Relaxed structures from a DFT study of S on Si's site at the 30° Shockley partial in Si (Fd-3m)

They can include metastable forms and reference structures, such as a clean host or a free molecule. Learned potentials proposed many of the starting structures, and made any amorphous part.

The defect in the dipole's cell (SSi575), relaxed in r2SCAN:
576
Lattice="20.5541 -18.8822 0.9265 19.5229 18.8822 -0.7957 0 0 15.3992" pbc="T T T"
Si 11.991 9.038 -0.324
Si 27.568 9.814 -0.259
Si 16.498 5.892 -0.153
Si 25.378 6.672 -0.157
Si 25.36 9.019 -0.177
Si 14.224 9.837 -0.223
Si 14.243 12.214 -0.221
Si 16.551 3.535 -0.081
Si 23.22 3.53 -0.051
Si 23.169 5.882 -0.113
Si 18.725 6.669 -0.12
Si 18.705 9.026 -0.143
Si 20.93 9.806 -0.134
Si 20.939 12.163 -0.113
Si 23.16 12.946 -0.134
Si 16.493 12.967 -0.138
Si 16.545 15.327 -0.08
Si 23.196 15.303 -0.074
Si 21.013 2.74 -0.034
Si 18.792 16.111 -0.041
Si 12.383 -0.413 0.141
Si 18.915 -0.398 0.088
Si 14.555 0.39 0.071
Si 21.12 0.387 0.074
Si 27.71 0.427 0.073
Si 12.423 -2.781 0.266
Si 25.739 -2.748 0.273
Si 28.086 -6.653 0.407
Si 10.289 -6.041 0.435
Si 10.285 -3.731 0.435
Si 30.319 -5.825 0.502
Si 30.329 -3.431 0.458
Si 8.049 -6.735 0.555
Si 5.881 -2.778 0.667
Si 32.597 -2.685 0.795
Si 5.96 -0.396 0.842
Si 3.799 0.408 0.925
Si 39.521 -0.401 1.023
Si 37.315 0.4 1.047
Si 32.814 -0.334 1.165
Si 4.069 2.764 1.154
Si 6.336 3.531 1.238
Si 6.378 5.896 1.316
Si 33.113 3.605 1.423
Si 33.131 5.942 1.478
Si 8.626 6.651 1.516
Si 10.874 9.848 1.574
Si 9.191 -0.628 1.714
Si 10.951 2.695 1.679
Si 30.903 2.885 1.69
Si 13.135 5.884 1.678
Si 28.682 6.74 1.657
Si 15.352 9.043 1.718
Si 28.681 9.07 1.654
Si 13.174 3.519 1.763
Si 26.525 3.557 1.837
Si 19.841 5.882 1.817
Si 26.491 5.907 1.766
Si 15.364 6.678 1.751
Si 22.059 6.664 1.813
Si 22.037 9.017 1.791
Si 17.587 9.816 1.774
Si 24.253 9.797 1.759
Si 24.254 12.146 1.775
Si 17.602 12.176 1.791
Si 19.835 12.956 1.816
Si 17.679 2.746 1.87
Si 24.332 2.749 1.884
Si 19.896 3.527 1.882
Si 19.885 15.313 1.877
Si 22.113 16.106 1.87
Si 15.601 -0.4 2.046
Si 22.24 -0.402 2.012
Si 28.818 -0.376 1.999
Si 11.249 0.367 2.037
Si 17.807 0.393 2.014
Si 24.43 0.396 2.005
Si 17.96 -16.121 2.078
Si 20.188 -15.324 2.064
Si 20.236 -12.966 2.142
Si 20.172 -3.538 2.12
Si 15.725 -2.755 2.131
Si 22.388 -2.754 2.132
Si 15.819 -12.161 2.198
Si 22.466 -12.181 2.162
Si 15.819 -9.813 2.228
Si 22.483 -9.821 2.195
Si 18.035 -9.029 2.19
Si 24.716 -9.041 2.244
Si 18.012 -6.676 2.18
Si 24.704 -6.679 2.226
Si 13.57 -5.909 2.243
Si 20.228 -5.892 2.173
Si 13.528 -3.555 2.193
Si 26.894 -3.527 2.232
Si 30.893 0.612 2.239
Si 26.935 -5.89 2.305
Si 9.172 -2.888 2.326
Si 29.118 -2.705 2.314
Si 29.2 -9.847 2.401
Si 11.387 -9.07 2.351
Si 11.376 -6.732 2.372
Si 31.448 -6.651 2.457
Si 6.945 -5.965 2.503
Si 6.964 -3.625 2.543
Si 33.697 -5.893 2.636
Si 33.744 -3.529 2.696
Si 7.262 0.363 2.692
Si 36.013 -2.768 2.788
Si 2.716 -0.406 2.833
Si 0.523 0.4 2.868
Si 36.29 -0.413 2.987
Si 34.126 0.389 3.03
Si 7.48 2.705 3.146
Si 34.202 2.762 3.292
Si 32.028 6.714 3.426
Si 9.749 3.434 3.535
Si 9.753 5.827 3.475
Si 11.991 9.035 3.528
Si 29.796 3.715 3.588
Si 29.789 6.022 3.573
Si 11.987 6.654 3.576
Si 14.231 9.817 3.635
Si 27.58 9.81 3.61
Si 14.255 12.183 3.646
Si 14.317 2.739 3.731
Si 27.655 2.772 3.747
Si 16.49 5.893 3.698
Si 23.178 5.884 3.742
Si 18.718 6.67 3.731
Si 25.388 6.677 3.701
Si 18.702 9.028 3.705
Si 25.365 9.026 3.679
Si 20.928 9.809 3.716
Si 20.942 12.167 3.734
Si 16.497 12.956 3.721
Si 23.166 12.95 3.714
Si 21.023 2.743 3.821
Si 16.541 3.533 3.771
Si 23.23 3.531 3.809
Si 16.554 15.315 3.786
Si 23.214 15.308 3.77
Si 18.794 16.106 3.818
Si 18.951 -0.395 3.94
Si 21.153 0.391 3.936
Si 27.702 0.406 3.899
Si 21.277 -16.117 3.98
Si 16.885 -15.315 4.029
Si 23.519 -15.323 4.011
Si 19.054 -2.749 4.036
Si 12.229 -0.43 4.047
Si 25.528 -0.397 3.951
Si 14.441 0.388 3.953
Si 16.917 -12.96 4.104
Si 23.575 -12.963 4.089
Si 19.136 -12.173 4.077
Si 19.144 -9.817 4.111
Si 21.367 -9.034 4.117
Si 21.348 -6.677 4.106
Si 16.901 -5.893 4.107
Si 23.573 -5.898 4.136
Si 16.847 -3.541 4.057
Si 23.522 -3.541 4.077
Si 12.416 -2.777 4.124
Si 25.742 -2.746 4.122
Si 25.817 -12.187 4.157
Si 12.508 -9.838 4.247
Si 25.842 -9.819 4.182
Si 14.713 -9.032 4.164
Si 14.692 -6.683 4.156
Si 28.082 -9.038 4.299
Si 28.091 -6.658 4.253
Si 10.245 -5.919 4.295
Si 30.329 -5.837 4.347
Si 10.226 -3.558 4.299
Si 30.345 -3.449 4.29
Si 8.045 -6.727 4.418
Si 5.92 -2.798 4.51
Si 32.637 -2.734 4.62
Si 6.134 -0.434 4.627
Si 3.926 0.39 4.724
Si 30.951 0.603 4.703
Si 33.015 -0.402 4.934
Si 39.514 -0.408 4.918
Si 37.33 0.397 4.963
Si 4.085 2.754 4.992
Si 6.347 3.519 5.071
Si 33.14 3.609 5.244
Si 6.385 5.888 5.157
Si 33.142 5.945 5.321
Si 30.946 2.844 5.403
Si 8.63 6.648 5.361
Si 10.873 9.847 5.426
Si 10.923 2.681 5.545
Si 13.124 5.875 5.533
Si 28.709 6.699 5.546
Si 28.693 9.041 5.525
Si 13.157 3.505 5.618
Si 26.506 5.893 5.619
Si 15.357 6.669 5.608
Si 15.351 9.034 5.579
Si 22.034 9.018 5.641
Si 17.587 9.809 5.627
Si 24.25 9.798 5.611
Si 24.248 12.146 5.631
Si 17.608 12.168 5.645
Si 29.017 -0.351 5.737
Si 17.68 2.749 5.716
Si 24.356 2.742 5.738
Si 19.896 3.531 5.73
Si 26.556 3.541 5.678
Si 19.841 5.885 5.665
Si 22.058 6.666 5.662
Si 19.84 12.953 5.667
Si 19.895 15.31 5.728
Si 22.125 16.107 5.714
Si 17.824 0.396 5.84
Si 17.963 -16.117 5.935
Si 20.188 -15.317 5.921
Si 15.63 -0.401 5.855
Si 22.268 -0.4 5.885
Si 24.475 0.39 5.884
Si 20.238 -12.96 5.995
Si 15.828 -12.157 6.044
Si 22.467 -12.173 6.015
Si 22.487 -9.813 6.045
Si 18.038 -9.026 6.042
Si 18.013 -6.673 6.034
Si 20.23 -5.89 6.025
Si 13.533 -3.559 6.043
Si 20.175 -3.535 5.972
Si 15.729 -2.755 5.974
Si 22.392 -2.753 5.984
Si 11.091 0.348 5.987
Si 15.823 -9.809 6.078
Si 24.72 -9.032 6.095
Si 24.715 -6.669 6.074
Si 13.575 -5.912 6.087
Si 26.95 -5.877 6.15
Si 26.922 -3.509 6.074
Si 29.16 -2.688 6.143
Si 29.201 -9.851 6.25
Si 11.388 -9.073 6.178
Si 11.378 -6.736 6.174
Si 31.445 -6.653 6.312
Si 9.144 -2.878 6.305
Si 6.937 -5.965 6.365
Si 6.944 -3.627 6.426
Si 33.697 -5.906 6.49
Si 33.748 -3.547 6.55
Si 36.006 -2.768 6.644
Si 2.789 -0.406 6.638
Si 7.092 0.392 6.643
Si 0.601 0.399 6.689
Si 36.206 -0.404 6.869
Si 34.021 0.43 6.906
Si 9.143 -0.624 6.957
Si 7.449 2.724 7.016
Si 34.178 2.784 7.146
Si 9.745 5.834 7.33
Si 32.034 6.709 7.272
Si 9.732 3.444 7.391
Si 29.898 3.486 7.446
Si 29.852 5.86 7.422
Si 11.982 6.657 7.428
Si 11.989 9.038 7.38
Si 16.495 5.894 7.55
Si 25.385 6.667 7.543
Si 25.363 9.015 7.525
Si 14.228 9.824 7.493
Si 27.575 9.802 7.457
Si 14.251 12.195 7.508
Si 14.329 2.738 7.577
Si 27.689 2.753 7.593
Si 16.547 3.537 7.62
Si 23.229 3.527 7.648
Si 23.174 5.88 7.589
Si 18.721 6.671 7.581
Si 18.703 9.028 7.559
Si 20.927 9.809 7.568
Si 20.937 12.165 7.589
Si 23.157 12.949 7.568
Si 16.499 12.957 7.57
Si 16.558 15.315 7.636
Si 23.194 15.305 7.627
Si 27.939 0.415 7.724
Si 21.02 2.74 7.666
Si 18.803 16.108 7.666
Si 21.294 -16.116 7.825
Si 12.378 -0.414 7.842
Si 18.922 -0.397 7.793
Si 25.699 -0.392 7.782
Si 14.548 0.39 7.772
Si 21.131 0.387 7.783
Si 16.875 -15.316 7.883
Si 23.533 -15.323 7.852
Si 23.582 -12.963 7.934
Si 19.135 -12.172 7.93
Si 16.84 -3.539 7.908
Si 23.537 -3.532 7.922
Si 19.048 -2.751 7.886
Si 16.915 -12.96 7.955
Si 25.824 -12.191 8.002
Si 19.147 -9.816 7.962
Si 25.845 -9.822 8.029
Si 14.708 -9.039 8.015
Si 21.371 -9.03 7.968
Si 14.682 -6.688 8.009
Si 21.356 -6.673 7.955
Si 16.892 -5.893 7.958
Si 23.583 -5.89 7.984
Si 12.421 -2.783 7.967
Si 25.766 -2.745 7.964
Si 12.494 -9.827 8.097
Si 28.084 -9.037 8.147
Si 28.091 -6.656 8.103
Si 10.288 -6.042 8.138
Si 10.283 -3.732 8.136
Si 30.34 -3.434 8.143
Si 30.325 -5.826 8.2
Si 8.052 -6.743 8.264
Si 5.878 -2.774 8.369
Si 32.629 -2.732 8.461
Si 5.956 -0.392 8.542
Si 3.792 0.41 8.626
Si 39.577 -0.407 8.734
Si 32.932 -0.402 8.792
Si 37.393 0.396 8.768
Si 4.067 2.765 8.854
Si 6.335 3.532 8.938
Si 6.378 5.897 9.016
Si 33.132 3.605 9.123
Si 33.139 5.94 9.173
Si 8.626 6.653 9.217
Si 28.721 6.664 9.349
Si 10.873 9.854 9.278
Si 9.186 -0.626 9.413
Si 10.949 2.695 9.379
Si 30.981 2.741 9.412
Si 13.133 5.885 9.38
Si 15.352 9.04 9.431
Si 28.699 9.016 9.353
Si 13.172 3.52 9.463
Si 26.55 3.537 9.506
Si 19.84 5.882 9.515
Si 26.508 5.888 9.456
Si 15.363 6.676 9.458
Si 22.058 6.664 9.51
Si 22.036 9.017 9.49
Si 17.586 9.815 9.479
Si 24.253 9.797 9.456
Si 24.254 12.146 9.474
Si 17.604 12.174 9.5
Si 19.835 12.955 9.521
Si 17.678 2.745 9.568
Si 24.354 2.739 9.572
Si 19.895 3.527 9.577
Si 19.887 15.312 9.586
Si 22.114 16.107 9.575
Si 15.596 -0.402 9.745
Si 22.294 -0.401 9.698
Si 29.013 -0.351 9.748
Si 11.245 0.368 9.737
Si 17.801 0.392 9.71
Si 24.509 0.387 9.674
Si 17.971 -16.119 9.78
Si 20.195 -15.32 9.766
Si 20.24 -12.963 9.844
Si 20.179 -3.535 9.818
Si 15.723 -2.757 9.831
Si 22.398 -2.753 9.826
Si 15.826 -12.163 9.899
Si 22.47 -12.178 9.863
Si 15.823 -9.814 9.928
Si 22.486 -9.818 9.895
Si 18.038 -9.028 9.891
Si 24.719 -9.037 9.943
Si 18.015 -6.675 9.88
Si 24.71 -6.675 9.924
Si 13.569 -5.914 9.944
Si 20.233 -5.89 9.872
Si 13.526 -3.559 9.893
Si 26.911 -3.522 9.923
Si 26.942 -5.886 10.001
Si 9.17 -2.887 10.026
Si 29.135 -2.7 10.008
Si 29.2 -9.844 10.102
Si 11.388 -9.078 10.052
Si 11.374 -6.738 10.073
Si 31.192 0.48 10.078
Si 31.444 -6.641 10.164
Si 6.943 -5.961 10.201
Si 6.962 -3.621 10.243
Si 33.69 -5.871 10.35
Si 33.725 -3.497 10.41
Si 7.258 0.365 10.392
Si 36.012 -2.765 10.491
Si 2.725 -0.406 10.545
Si 0.536 0.399 10.588
Si 36.351 -0.422 10.694
Si 34.195 0.375 10.661
Si 7.479 2.707 10.846
Si 34.214 2.74 10.977
Si 32.025 6.693 11.122
Si 9.748 3.436 11.235
Si 9.752 5.829 11.176
Si 11.989 9.039 11.229
Si 29.812 3.588 11.275
Si 29.812 5.931 11.286
Si 11.986 6.656 11.277
Si 14.225 9.83 11.342
Si 27.583 9.802 11.289
Si 14.317 2.738 11.429
Si 27.634 2.771 11.446
Si 16.491 5.889 11.399
Si 23.18 5.88 11.433
Si 18.718 6.668 11.43
Si 25.392 6.669 11.385
Si 18.704 9.026 11.407
Si 25.368 9.019 11.371
Si 20.929 9.808 11.415
Si 14.244 12.203 11.356
Si 20.944 12.166 11.435
Si 23.167 12.95 11.413
Si 16.491 12.962 11.425
Si 21.025 2.741 11.511
Si 16.542 3.53 11.47
Si 23.233 3.526 11.491
Si 16.543 15.32 11.493
Si 23.216 15.308 11.472
Si 18.787 16.108 11.523
Si 18.955 -0.398 11.625
Si 25.577 -0.4 11.646
Si 21.16 0.387 11.609
Si 27.762 0.424 11.571
Si 21.28 -16.115 11.683
Si 16.889 -15.319 11.735
Si 23.521 -15.321 11.713
Si 19.053 -2.753 11.731
Si 12.227 -0.43 11.746
Si 14.439 0.386 11.651
Si 16.916 -12.965 11.807
Si 23.576 -12.962 11.79
Si 19.136 -12.174 11.78
Si 19.144 -9.818 11.812
Si 21.368 -9.033 11.817
Si 21.35 -6.676 11.805
Si 16.899 -5.899 11.806
Si 23.577 -5.895 11.835
Si 16.846 -3.544 11.755
Si 23.527 -3.539 11.774
Si 12.415 -2.777 11.823
Si 25.751 -2.748 11.813
Si 25.818 -12.186 11.858
Si 12.504 -9.854 11.947
Si 25.841 -9.819 11.882
Si 14.708 -9.043 11.863
Si 14.689 -6.691 11.856
Si 28.079 -9.037 12
Si 28.083 -6.658 11.955
Si 10.245 -5.921 11.992
Si 10.226 -3.559 11.998
Si 30.312 -3.449 11.989
Si 8.047 -6.733 12.107
Si 30.314 -5.835 12.056
Si 5.92 -2.795 12.21
Si 32.541 -2.622 12.278
Si 6.136 -0.432 12.331
Si 32.647 -0.214 12.322
Si 3.929 0.391 12.433
Si 39.508 -0.408 12.634
Si 37.321 0.401 12.682
Si 4.087 2.756 12.694
Si 6.349 3.521 12.772
Si 6.386 5.89 12.857
Si 33.108 3.53 12.954
Si 33.105 5.893 13.02
Si 8.631 6.651 13.062
Si 10.873 9.853 13.127
Si 10.924 2.681 13.244
Si 30.858 2.855 13.229
Si 13.126 5.874 13.232
Si 28.695 6.706 13.215
Si 28.688 9.045 13.205
Si 13.159 3.505 13.317
Si 26.494 5.898 13.313
Si 15.358 6.669 13.307
Si 15.351 9.034 13.275
Si 22.036 9.016 13.337
Si 17.587 9.81 13.327
Si 24.252 9.795 13.304
Si 24.25 12.143 13.327
Si 17.607 12.17 13.344
Si 17.683 2.746 13.413
Si 24.335 2.743 13.431
Si 19.898 3.528 13.423
Si 26.529 3.548 13.374
Si 19.843 5.882 13.361
Si 22.06 6.663 13.355
Si 19.839 12.953 13.367
Si 19.894 15.311 13.427
Si 22.124 16.106 13.414
Si 15.632 -0.402 13.549
Si 17.828 0.393 13.53
Si 24.444 0.39 13.549
Si 17.963 -16.115 13.641
Si 20.189 -15.316 13.624
Si 22.246 -0.404 13.563
Si 28.813 -0.314 13.56
Si 20.238 -12.959 13.697
Si 15.801 -12.19 13.747
Si 22.468 -12.171 13.716
Si 22.488 -9.811 13.746
Si 18.026 -9.041 13.741
Si 18.006 -6.685 13.733
Si 20.224 -5.898 13.723
Si 13.533 -3.56 13.74
Si 20.17 -3.542 13.67
Si 15.73 -2.756 13.671
Si 22.386 -2.758 13.679
Si 11.094 0.348 13.687
S 30.794 0.665 13.713
Si 15.807 -9.833 13.778
Si 24.722 -9.027 13.795
Si 24.716 -6.661 13.776
Si 13.574 -5.914 13.784
Si 26.914 -3.488 13.78
Si 11.386 -9.076 13.874
Si 11.378 -6.739 13.872
Si 26.951 -5.864 13.854
Si 29.159 -2.661 13.861
Si 29.201 -9.847 13.95
Si 31.439 -6.644 14.012
Si 9.146 -2.878 14.003
Si 6.938 -5.965 14.054
Si 6.946 -3.627 14.121
Si 33.67 -5.836 14.175
Si 33.691 -3.443 14.229
Si 35.974 -2.743 14.334
Si 2.785 -0.407 14.345
Si 7.098 0.392 14.344
Si 0.593 0.398 14.399
Si 36.081 -0.375 14.533
Si 33.834 0.424 14.512
Si 9.147 -0.624 14.657
Si 7.451 2.724 14.716
Si 34.159 2.754 14.864
Si 9.746 5.834 15.029
Si 32.022 6.706 14.973
Si 9.734 3.444 15.09
Si 29.802 5.959 15.132
Si 11.984 6.656 15.126
Si 29.797 3.62 15.18
Si 14.332 2.738 15.276
Si 27.623 2.778 15.31
Si 21.294 -16.116 15.526
Si 25.537 -0.401 15.499
Si 16.857 -15.325 15.584
Si 23.533 -15.323 15.553
Si 23.582 -12.963 15.634
Si 19.126 -12.179 15.628
Si 16.839 -3.54 15.606
Si 23.519 -3.542 15.624
Si 19.046 -2.752 15.584
Si 16.903 -12.969 15.656
Si 25.824 -12.191 15.702
Si 19.14 -9.822 15.661
Si 25.844 -9.821 15.729
Si 14.704 -9.039 15.713
Si 21.364 -9.036 15.667
Si 14.68 -6.688 15.707
Si 21.347 -6.68 15.654
Si 16.89 -5.895 15.657
Si 23.572 -5.898 15.685
Si 12.492 -9.828 15.794
Si 28.082 -9.036 15.847
